First-principles data

We ran transition-state theory on rev-vdW-DF2//r2SCAN+rVV10 on the reaction O-H* + Hf(MeCp)2Me2 → O-Hf(MeCp)2Me* + CH4 (Hf(MeCp)2Me2 = dimethylbis(methylcyclopentadienyl)hafnium) at a full inhibitor layer of aniline (bound by aniline + OH* → C6H6N* + H2O; 4.2 per nm²) on amorphous HfO2 with 6.7×10¹⁴ OH/cm² (1.19 nm² cell, gas at 10 Pa) (remark: not checked against measurements; crowded by its periodic images; from a constrained structure, not a true saddle; one patch of a glass that a learned potential made; the final products' energy is unknown; with estimated vibrations) and found that its log10 of the net rate per site in s⁻¹, ignoring competing reactions (150 °C) is -58.0, its log10 of the net rate per site in s⁻¹, ignoring competing reactions (250 °C) is -47.5 and its log10 of the net rate per site in s⁻¹, ignoring competing reactions (350 °C) is -40.4. When the reaction O-H* + MoO2Cl2 → O-MoO2Cl* + HCl at a full inhibitor layer of aniline (bound by aniline + OH* → C6H6N* + H2O; 3.4 per nm²), less one molecule per cell, on amorphous SiO2 with 4.1×10¹⁴ OH/cm² (1.45 nm² cell, gas at 10 Pa) is calculated with transition-state theory on rev-vdW-DF2//r2SCAN+rVV10 (remark: not checked against measurements; one patch of a glass that a learned potential made; the slab has a lower form; with estimated vibrations), the log10 of the net rate per site in s⁻¹, ignoring competing reactions (250 °C) is -4.7, the log10 of the net rate per site in s⁻¹, ignoring competing reactions (400 °C) is -3.7 and the log10 of the net rate per site in s⁻¹, ignoring competing reactions (550 °C) is -3.0. When the reaction [C3H8N]* + HfCp(NMe2)3 → NMe2* + [C3H8N]Hf(C5H5)(NMe2)2* (HfCp(NMe2)3 = (cyclopentadienyl)tris(dimethylamido)hafnium) at a full inhibitor layer of trimethylamine (bound by NMe3 → C3H8N* + ½ H2; 3.4 per nm²) on clean (110) surface of tungsten (1.48 nm² cell, gas at 10 Pa) is calculated with transition-state theory on r2SCAN+rVV10 (remark: not checked against measurements; from a constrained structure, not a true saddle; the final products' energy is unknown; with estimated vibrations), the log10 of the net rate per site in s⁻¹, ignoring competing reactions (150 °C) is -36.5, the log10 of the net rate per site in s⁻¹, ignoring competing reactions (250 °C) is -30.9 and the log10 of the net rate per site in s⁻¹, ignoring competing reactions (350 °C) is -27.0. When the reaction Mo(C6H6)2 → Mo(C6H6)* + C6H6 at a full inhibitor layer of acetic acid (bound by AcOH + NH2* → C2H3O2* + NH3; 4.3 per nm²), less one molecule per cell, on amorphous Si3N4 with 4.3 NH2 and 4.3 NH per nm² (1.16 nm² cell, gas at 10 Pa) is calculated with transition-state theory on ωB97M-V//r2SCAN+rVV10 (remark: not checked against measurements; a structure isn't fully relaxed; its edge-sharing tetrahedra may be unusually reactive; one patch of a glass that a learned potential made; the slab has a lower form; with estimated vibrations), the log10 of the net rate per site in s⁻¹, ignoring competing reactions (150 °C) is -11.0, the log10 of the net rate per site in s⁻¹, ignoring competing reactions (250 °C) is -8.3 and the log10 of the net rate per site in s⁻¹, ignoring competing reactions (350 °C) is -6.5. When the reaction C7H5O* + H2O → benzaldehyde + OH* at a full inhibitor layer of benzaldehyde (bound by benzaldehyde → C7H5O* + ½ H2; 2.5 per nm²) on clean (0001) surface of ruthenium (1.57 nm² cell, gas at 10 Pa) is calculated with transition-state theory on optB88-vdW//r2SCAN+rVV10 (remark: r2SCAN+rVV10 missed its lab check on layers' densities and losses; includes a rearrangement of the surface; the loss may only thin the layer; with estimated vibrations), the log10 of the net rate per site in s⁻¹, ignoring competing reactions (150 °C) is -17.3, the log10 of the net rate per site in s⁻¹, ignoring competing reactions (250 °C) is -12.5, the log10 of the net rate per site in s⁻¹, ignoring competing reactions (350 °C) is -9.3 and the log10 of the net rate per site in s⁻¹, ignoring competing reactions (450 °C) is -7.0. We ran transition-state theory on rev-vdW-DF2//r2SCAN+rVV10 on the reaction O-H* + MoO2Cl2 → O-MoO2Cl* + HCl at a full inhibitor layer of pyrrole (bound by pyrrole + OH* → C4H4N* + H2O; 2.7 per nm²), less one molecule per cell, on amorphous Al2O3 with 7.2×10¹⁴ OH/cm² (1.11 nm² cell, gas at 10 Pa) (remark: not checked against measurements; no saddle was found; one patch of a glass that a learned potential made; the products lie above the transition state; the slab has a lower form; with estimated vibrations) and found that its log10 of the net rate per site in s⁻¹, ignoring competing reactions (250 °C) is 2.9, its log10 of the net rate per site in s⁻¹, ignoring competing reactions (400 °C) is 2.6 and its log10 of the net rate per site in s⁻¹, ignoring competing reactions (550 °C) is 2.3.